Within r²SCAN, Co substituting for Ir in LaIrSiP [P4/nmm] (1 in 8) is found to have a density of states within about 0.4 eV of the Fermi energy of 0.344 states/eV per atom.

Within r²SCAN, the point defect $\mathrm{Ag_{Cu}}$ in Ba$_2$IrCu [R3m] (substituted fraction x = 1/7) is found to have a density of states within about 0.4 eV of the Fermi energy of 0.643 states/eV per atom.

Within HSE, SrLa$_2$Ag [P4mm] is found to have a density of states within about 0.4 eV of the Fermi energy of 1.031 states/eV per atom.

Mg$_3$SiGe [Pmc2$_1$] was studied in HSE03, where its density of states within about 0.4 eV of the Fermi energy equals 0.239 states/eV per atom.

Ta$_2$Pd [Fmmm] was studied in GGA-PBEsol, where its density of states within about 0.4 eV of the Fermi energy equals 0.760 states/eV per atom.

Within PBEsol+SOC, the point defect $\mathrm{Ni_{Rh}}$ in cubic Laves phase PuRh$_2$ (substituted fraction x = 1/16) is found to have a density of states within about 0.4 eV of the Fermi energy of 2.002 states/eV per atom, a total spin moment m$_s$ of the cell of 34.91 μ_B, a maximum spin magnetic moment on a single atom of 4.521 μ_B and a maximum absolute local orbital moment of 2.535 μ_B.

Within BEEF-vdW, a neutral Ca vacancy (site 2 of 2) in Ca2IrSi [R3m] (28-atom cell) is found to have a density of states within about 0.4 eV of the Fermi energy of 0.764 states/eV per atom.

The neutral point defect $\mathrm{Si_{i}}$ in La$_2$Rh$_3$GaSi$_4$ [P$\bar{4}$m2] (30-atom simulation cell) was studied in GGA-PBEsol, where its density of states within about 0.4 eV of the Fermi energy equals 0.468 states/eV per atom.

The neutral point defect $\mathrm{V_{S}}$ (next to 3 Ta) in TaSn$_3$S$_2$Se$_6$ [P3m1] (36-atom simulation cell) was studied in optB86b-vdW, where its density of states within about 0.4 eV of the Fermi energy equals 0.218 states/eV per atom.

The point defect $\mathrm{Li_{Mg}}$ in MgYAlGe$_2$ [P3m1] (doped with 25% lithium) was studied in DFT-LDA, where its density of states within about 0.4 eV of the Fermi energy equals 0.229 states/eV per atom.

Within HSE, Zr$_3$W$_3$Al$_2$C$_4$ [P3m1] is found to have a density of states within about 0.4 eV of the Fermi energy of 0.330 states/eV per atom.

Within SCAN, ordered Mg$_{0.5}$Cd$_{0.5}$Te [P4/mmm] is found to have a density of states within about 0.4 eV of the Fermi energy of 0.307 states/eV per atom and an E$_{mix}$ (ref. CdTe and MgTe, both Fm$\bar{3}$m) of 9.916 meV atom⁻¹.

The neutral point defect $\mathrm{Ar_{i}}$ in Ba$_2$Au$_5$Ge$_3$ [P$\bar{4}$m2] (30-atom simulation cell) was studied in r2SCAN+SOC, where its density of states within about 0.4 eV of the Fermi energy equals 0.318 states/eV per atom.

The point defect $\mathrm{Au_{Pd}}$ in La$_2$PdAgSb$_4$ [P$\bar{4}$m2] (substituted fraction x = 1/4) was studied in GGA-PBEsol, where its density of states within about 0.4 eV of the Fermi energy equals 0.487 states/eV per atom.

Within HSE, the point defect $\mathrm{Ru_{Co}}$ in VIrCo [P6$_3$/mmc] (substituted fraction x = 1/12) is found to have a density of states within about 0.4 eV of the Fermi energy of 0.486 states/eV per atom.

Within GGA-PBEsol, a neutral N vacancy (site 1 of 8) in HfTa2Nb5N8 [P1] (32-atom cell) is found to have a density of states within about 0.4 eV of the Fermi energy of 0.284 states/eV per atom.

Y$_3$MgZnGa [Cm] was studied in r2SCAN+SOC, where its density of states within about 0.4 eV of the Fermi energy equals 0.652 states/eV per atom and its E$_{mix}$ (ref. Y$_3$Zn$_2$Ga and Y$_3$Mg$_2$Ga, both P$\bar{3}$m1) equals -12.27 meV atom⁻¹.

Nb$_5$GaSb$_2$ [C2/c] was studied in BEEF-vdW, where its density of states within about 0.4 eV of the Fermi energy equals 0.605 states/eV per atom.

Within DFT-LDA, RuIr$_2$Cu$_2$Al$_4$ [C2] is found to have a density of states within about 0.4 eV of the Fermi energy of 0.651 states/eV per atom.

Within r²SCAN, YRu$_2$CP [Cmcm] is found to have a density of states within about 0.4 eV of the Fermi energy of 0.346 states/eV per atom.

The point defect $\mathrm{Ru_{Al}}$ (next to 6 Al and 6 Co) in Co$_2$Al$_5$ [P6$_3$/mmc] (substituted fraction x = 1/20) was studied in HSE, where its density of states within about 0.4 eV of the Fermi energy equals 0.303 states/eV per atom.

Within AM05, Li substituting for Ag in Ag2CuSbSe4 [I-42m] (1 in 8) is found to have a density of states within about 0.4 eV of the Fermi energy of 0.327 states/eV per atom.

The point defect $\mathrm{As_{Ge}}$ (3-fold site) in La$_3$Co$_2$Ge$_4$ [C2/m] (substituted fraction x = 1/12) was studied in DFT-LDA, where its density of states within about 0.4 eV of the Fermi energy equals 0.677 states/eV per atom.

A neutral Bi vacancy (site 3 of 3) in La2RhBi4 [P-4m2] (28-atom cell) was studied in HSE, where its density of states within about 0.4 eV of the Fermi energy equals 0.527 states/eV per atom.